First-principles data

| Formula | Symmetry | System | Theory | Remark | Result |
|---|---|---|---|---|---|
| S2 Sc2 Se1 | Immm | hole carriers | HSE06+SOC | - | thermopower S with 1e+18 carriers/cm³ at 300 K 402 μV K⁻¹; thermopower S with 1e+19 carriers/cm³ at 300 K 221 μV K⁻¹; thermopower S with 1e+20 carriers/cm³ at 300 K 126 μV K⁻¹; thermopower S with 1e+21 carriers/cm³ at 300 K 54 μV K⁻¹ |
| Ba2Ga2SiO7 | P21 | holes | HSE06+SOC | The holes are so heavy that they may hop rather than move in bands, which the calculation assumes | thermopower S with 1e+18 carriers/cm³ at 300 K 748 μV K⁻¹; thermopower S with 1e+19 carriers/cm³ at 300 K 549 μV K⁻¹; thermopower S with 1e+20 carriers/cm³ at 300 K 350 μV K⁻¹; thermopower S with 1e+21 carriers/cm³ at 300 K 143 μV K⁻¹ |
| Hf2 Se6 Zr1 | C2/m | hole carriers | r2SCAN+SOC | The undoped crystal's own electrons and holes change the coefficient by 10 μV/K or more up to 10¹⁸ per cm³ at 600 K and up to 10¹⁹ at 900 K, and the second set's often at heavier doping and lower temperature too. Those values hang on the gap, and on giving electrons and holes the same relaxation time. r2SCAN usually makes a gap too narrow. HSE06 gives these bands a gap of 0.77 eV | thermopower S with 1e+18 carriers/cm³ at 300 K 404 μV K⁻¹; thermopower S with 1e+19 carriers/cm³ at 300 K 218 μV K⁻¹; thermopower S with 1e+20 carriers/cm³ at 300 K 97 μV K⁻¹; thermopower S with 1e+21 carriers/cm³ at 300 K 32 μV K⁻¹ |
| Hg3Se2S | Cc | holes | r2SCAN+SOC | The undoped crystal's own electrons and holes change the coefficient by 10 μV/K or more up to 10¹⁹ per cm³ at 300 K, up to 10²⁰ at 600 K and up to 10²⁰ at 900 K, and the second set's often at heavier doping and lower temperature too. Those values, of which some even have their sign reversed, hang on the gap, and on giving electrons and holes the same relaxation time. r2SCAN can close a real gap. HSE06 gives these bands no gap | thermopower S with 1e+18 carriers/cm³ at 300 K -41 μV K⁻¹; thermopower S with 1e+19 carriers/cm³ at 300 K 86 μV K⁻¹; thermopower S with 1e+20 carriers/cm³ at 300 K 142 μV K⁻¹; thermopower S with 1e+21 carriers/cm³ at 300 K 51 μV K⁻¹ |
| Co1 O6 Sr2 Ta1 | Fm$\bar{3}$m | hole carriers | r2SCAN+U+SOC | - | thermopower S with 1e+18 carriers/cm³ at 300 K 819 μV K⁻¹; thermopower S with 1e+19 carriers/cm³ at 300 K 621 μV K⁻¹; thermopower S with 1e+20 carriers/cm³ at 300 K 424 μV K⁻¹; thermopower S with 1e+21 carriers/cm³ at 300 K 235 μV K⁻¹ |
| YCuMgSe3 | P21/m | holes | r2SCAN+SOC | The undoped crystal's own electrons and holes change the coefficient by 10 μV/K or more up to 10¹⁸ per cm³ at 900 K, and the second set's often at heavier doping and lower temperature too. Those values hang on the gap, and on giving electrons and holes the same relaxation time. r2SCAN usually makes a gap too narrow. HSE06 gives these bands a gap of 1.54 eV | thermopower S with 1e+18 carriers/cm³ at 300 K 577 μV K⁻¹; thermopower S with 1e+19 carriers/cm³ at 300 K 380 μV K⁻¹; thermopower S with 1e+20 carriers/cm³ at 300 K 187 μV K⁻¹; thermopower S with 1e+21 carriers/cm³ at 300 K 21 μV K⁻¹ |
| KZn4P3 | R-3m | holes | r2SCAN+SOC | The undoped crystal's own electrons and holes change the coefficient by 10 μV/K or more up to 10¹⁸ per cm³ at 600 K and up to 10¹⁹ at 900 K, and the second set's often at heavier doping and lower temperature too. Those values, of which some even have their sign reversed, hang on the gap, and on giving electrons and holes the same relaxation time. r2SCAN usually makes a gap too narrow. HSE06 gives these bands a gap of 1.17 eV | thermopower S with 1e+18 carriers/cm³ at 300 K 504 μV K⁻¹; thermopower S with 1e+19 carriers/cm³ at 300 K 310 μV K⁻¹; thermopower S with 1e+20 carriers/cm³ at 300 K 136 μV K⁻¹; thermopower S with 1e+21 carriers/cm³ at 300 K 23 μV K⁻¹ |
| B2 Li3 O6 Sc1 | P2$_{1}$/c | hole carriers | r2SCAN+SOC | - | thermopower S with 1e+18 carriers/cm³ at 300 K 706 μV K⁻¹; thermopower S with 1e+19 carriers/cm³ at 300 K 508 μV K⁻¹; thermopower S with 1e+20 carriers/cm³ at 300 K 314 μV K⁻¹; thermopower S with 1e+21 carriers/cm³ at 300 K 141 μV K⁻¹ |
| cubic perovskite BaZrO$_{3}$ | - | hole carriers | HSE06+SOC | - | thermopower S with 1e+18 carriers/cm³ at 300 K 735 μV K⁻¹; thermopower S with 1e+19 carriers/cm³ at 300 K 537 μV K⁻¹; thermopower S with 1e+20 carriers/cm³ at 300 K 341 μV K⁻¹; thermopower S with 1e+21 carriers/cm³ at 300 K 156 μV K⁻¹ |
| S2 Sr3 Te1 | P$\bar{3}$m1 | conduction electrons | HSE06+SOC | - | thermopower S with 1e+18 carriers/cm³ at 300 K -490 μV K⁻¹; thermopower S with 1e+19 carriers/cm³ at 300 K -294 μV K⁻¹; thermopower S with 1e+20 carriers/cm³ at 300 K -120 μV K⁻¹; thermopower S with 1e+21 carriers/cm³ at 300 K -30 μV K⁻¹ |
| Ba2 Ni1 O6 Pt1 | P$\bar{3}$m1 | hole carriers | HSE06+SOC | - | thermopower S with 1e+18 carriers/cm³ at 300 K 734 μV K⁻¹; thermopower S with 1e+19 carriers/cm³ at 300 K 536 μV K⁻¹; thermopower S with 1e+20 carriers/cm³ at 300 K 337 μV K⁻¹; thermopower S with 1e+21 carriers/cm³ at 300 K 142 μV K⁻¹ |
| O5 Pb3 Ti1 | P2$_{1}$ | conduction electrons | HSE06+SOC | - | thermopower S with 1e+18 carriers/cm³ at 300 K -604 μV K⁻¹; thermopower S with 1e+19 carriers/cm³ at 300 K -408 μV K⁻¹; thermopower S with 1e+20 carriers/cm³ at 300 K -220 μV K⁻¹; thermopower S with 1e+21 carriers/cm³ at 300 K -60 μV K⁻¹ |
| Hg1 S1 Sn1 | Cmcm | hole carriers | HSE06+SOC | - | thermopower S with 1e+18 carriers/cm³ at 300 K -16 μV K⁻¹; thermopower S with 1e+19 carriers/cm³ at 300 K -16 μV K⁻¹; thermopower S with 1e+20 carriers/cm³ at 300 K -6 μV K⁻¹; thermopower S with 1e+21 carriers/cm³ at 300 K 14 μV K⁻¹ |
| B4 O12 Sc3 Y1 | R32 | hole carriers | r2SCAN+SOC | - | thermopower S with 1e+18 carriers/cm³ at 300 K 658 μV K⁻¹; thermopower S with 1e+19 carriers/cm³ at 300 K 461 μV K⁻¹; thermopower S with 1e+20 carriers/cm³ at 300 K 271 μV K⁻¹; thermopower S with 1e+21 carriers/cm³ at 300 K 121 μV K⁻¹ |
| Ca3Cu2Zn2P4 | P-3m1 | holes | HSE06+SOC | - | thermopower S with 1e+18 carriers/cm³ at 300 K 434 μV K⁻¹; thermopower S with 1e+19 carriers/cm³ at 300 K 242 μV K⁻¹; thermopower S with 1e+20 carriers/cm³ at 300 K 77 μV K⁻¹ |
| Ba3SrNb2O9 | P-3m1 | holes | r2SCAN+SOC | - | thermopower S with 1e+18 carriers/cm³ at 300 K 744 μV K⁻¹; thermopower S with 1e+19 carriers/cm³ at 300 K 546 μV K⁻¹; thermopower S with 1e+20 carriers/cm³ at 300 K 354 μV K⁻¹; thermopower S with 1e+21 carriers/cm³ at 300 K 185 μV K⁻¹ |
| Ca2HfZrO6 | P21/c | holes | r2SCAN+SOC | - | thermopower S with 1e+18 carriers/cm³ at 300 K 622 μV K⁻¹; thermopower S with 1e+19 carriers/cm³ at 300 K 425 μV K⁻¹; thermopower S with 1e+20 carriers/cm³ at 300 K 243 μV K⁻¹; thermopower S with 1e+21 carriers/cm³ at 300 K 113 μV K⁻¹ |
| Bi2 O1 Se2 | P4/nmm | conduction electrons | r2SCAN+SOC | The undoped crystal's own electrons and holes change the coefficient by 10 μV/K or more up to 10¹⁹ per cm³ at 600 K and up to 10¹⁹ at 900 K, and the second set's often at heavier doping and lower temperature too. Those values hang on the gap, and on giving electrons and holes the same relaxation time. r2SCAN usually makes a gap too narrow. HSE06 gives these bands a gap of 0.48 eV | thermopower S with 1e+18 carriers/cm³ at 300 K -442 μV K⁻¹; thermopower S with 1e+19 carriers/cm³ at 300 K -245 μV K⁻¹; thermopower S with 1e+20 carriers/cm³ at 300 K -72 μV K⁻¹; thermopower S with 1e+21 carriers/cm³ at 300 K -26 μV K⁻¹ |
| Cl3 Cu1 K2 | Pnma | hole carriers | r2SCAN+SOC | The holes are so heavy that they may hop rather than move in bands, which the calculation assumes | thermopower S with 1e+18 carriers/cm³ at 300 K 755 μV K⁻¹; thermopower S with 1e+19 carriers/cm³ at 300 K 557 μV K⁻¹; thermopower S with 1e+20 carriers/cm³ at 300 K 358 μV K⁻¹; thermopower S with 1e+21 carriers/cm³ at 300 K 155 μV K⁻¹ |
| 1T-PtS$_{2}$ | P$\bar{3}$m1 | hole carriers | HSE06+SOC | - | thermopower S with 1e+18 carriers/cm³ at 300 K 592 μV K⁻¹; thermopower S with 1e+19 carriers/cm³ at 300 K 395 μV K⁻¹; thermopower S with 1e+20 carriers/cm³ at 300 K 208 μV K⁻¹; thermopower S with 1e+21 carriers/cm³ at 300 K 55 μV K⁻¹ |
| CuAu-ordered Ga2AsP | P-4m2 | holes | r2SCAN+SOC | - | thermopower S with 1e+18 carriers/cm³ at 300 K 454 μV K⁻¹; thermopower S with 1e+19 carriers/cm³ at 300 K 265 μV K⁻¹; thermopower S with 1e+20 carriers/cm³ at 300 K 116 μV K⁻¹; thermopower S with 1e+21 carriers/cm³ at 300 K 40 μV K⁻¹ |
| Sr2SiO4 | Fddd | holes | r2SCAN+SOC | - | thermopower S with 1e+18 carriers/cm³ at 300 K 706 μV K⁻¹; thermopower S with 1e+19 carriers/cm³ at 300 K 508 μV K⁻¹; thermopower S with 1e+20 carriers/cm³ at 300 K 312 μV K⁻¹; thermopower S with 1e+21 carriers/cm³ at 300 K 132 μV K⁻¹ |
| cubic RbCdF3 | Pm-3m | holes | r2SCAN+SOC | - | thermopower S with 1e+18 carriers/cm³ at 300 K 698 μV K⁻¹; thermopower S with 1e+19 carriers/cm³ at 300 K 500 μV K⁻¹; thermopower S with 1e+20 carriers/cm³ at 300 K 301 μV K⁻¹; thermopower S with 1e+21 carriers/cm³ at 300 K 108 μV K⁻¹ |
| Bi2 O2 Se3 Sr2 | C2/m | hole carriers | r2SCAN+SOC | The undoped crystal's own electrons and holes change the coefficient by 10 μV/K or more up to 10¹⁸ per cm³ at 900 K, and the second set's often at heavier doping and lower temperature too. Those values hang on the gap, and on giving electrons and holes the same relaxation time. r2SCAN usually makes a gap too narrow. HSE06 gives these bands a gap of 1.25 eV | thermopower S with 1e+18 carriers/cm³ at 300 K 422 μV K⁻¹; thermopower S with 1e+19 carriers/cm³ at 300 K 235 μV K⁻¹; thermopower S with 1e+20 carriers/cm³ at 300 K 110 μV K⁻¹; thermopower S with 1e+21 carriers/cm³ at 300 K 36 μV K⁻¹ |